Computed values

* α-quartz silicon(IV) oxide [P3_221, #154], Os substitutional on Si, energetically preferred configuration in each charge state: hybrid DFT (HSE06) (remark: the supercell may bias an open shell's anisotropy; not checked against measurements) E_f(strained) − E_f(unstrained) for q = -1 at EF = E_VBM, hydrostatic ΔV/V0 = -1.5% 46 meV, E_f(strained) − E_f(unstrained) for q = -1 at EF = E_VBM, hydrostatic ΔV/V0 = +1.5% -41 meV, change in defect formation energy at -2% biaxial strain in the (001) plane for charge state -1, with the Fermi level at the VBM 2 meV, change in defect formation energy at +2% biaxial strain in the (001) plane for charge state -1, with the Fermi level at the VBM 38 meV, ΔE_form (-1% strain, uniaxial stress ∥ [100], q = -1, EF at VBM, most stable orientation) -37 meV, ΔE_form (+1% strain, uniaxial stress ∥ [100], q = -1, EF at VBM, most stable orientation) -83 meV
* polar orthorhombic hafnium dioxide [Pca2_1, #29], pair made of a Ti substitutional on Hf and an O interstitial, energetically preferred configuration in each charge state: hybrid DFT (HSE06) (remark: not checked against measurements) E_f(strained) − E_f(unstrained) for q = -2 at EF = E_VBM, hydrostatic ΔV/V0 = -1.5% 106 meV, E_f(strained) − E_f(unstrained) for q = -2 at EF = E_VBM, hydrostatic ΔV/V0 = +1.5% -117 meV, change in defect formation energy at -2% biaxial strain in the (001) plane for charge state -2, with the Fermi level at the VBM -203 meV, strain-induced shift in formation energy for charge state q = -2 with EF at the valence band maximum, uniaxial stress along [100], ε = -1% -52 meV, strain-induced shift in formation energy for charge state q = -2 with EF at the valence band maximum, uniaxial stress along [100], ε = +1% 27 meV
* w-aluminium nitride, pair made of a Zn substitutional on Al and H in an interstitial position, energetically preferred configuration in each charge state: hybrid DFT (HSE06) (remark: not checked against measurements) hydrostatic strain-induced shift in formation energy for charge state q = 0 at ΔV/V = -1.5% 167 meV, hydrostatic strain-induced shift in formation energy for charge state q = 0 at ΔV/V = +1.5% -164 meV, E_form(ε_biax = -2%) − E_form(ε_biax = 0), (001) plane, q = 0 230 meV, E_form(ε_biax = +2%) − E_form(ε_biax = 0), (001) plane, q = 0 -227 meV, change in defect formation energy at -1% strain under uniaxial stress along [100] for charge state 0, most favorable orientation 39 meV, change in defect formation energy at +1% strain under uniaxial stress along [100] for charge state 0, most favorable orientation -42 meV
* β-trisilicon tetranitride [P6_3/m, #176], pair made of a C substitutional on Si and a P substitutional on Si, energetically preferred configuration in each charge state: hybrid DFT (HSE06) (remark: not checked against measurements) E_f(strained) − E_f(unstrained) for q = +1 at EF = E_VBM, hydrostatic ΔV/V0 = -1.5% -196 meV, E_f(strained) − E_f(unstrained) for q = +1 at EF = E_VBM, hydrostatic ΔV/V0 = +1.5% 182 meV, change in defect formation energy at -2% biaxial strain in the (001) plane for charge state +1, with the Fermi level at the VBM -129 meV, change in defect formation energy at +2% biaxial strain in the (001) plane for charge state +1, with the Fermi level at the VBM 15 meV, ΔE_form (-1% strain, uniaxial stress ∥ [100], q = +1, EF at VBM, most stable orientation) -107 meV, ΔE_form (+1% strain, uniaxial stress ∥ [100], q = +1, EF at VBM, most stable orientation) -67 meV